DFT results

- Hf3Bi [P42/n]: Meep, on r2SCAN dense L/S contrast of the mask 94.9 %, best focus (BF) difference between two pitches on the photomask 6.0 nm